{"compound": "V_O in low-density a-InGaZnO4 (5.53 g/cm³)", "system": "32 sampled electron trap sites, EF at the CBM", "method": "HISS", "remark": "a learned potential made the glass; not checked against measurements", "percentage of sites favoring the 0 charge state energetically [%]": 94, "percentage of sites favoring the +2 charge state energetically [%]": 6}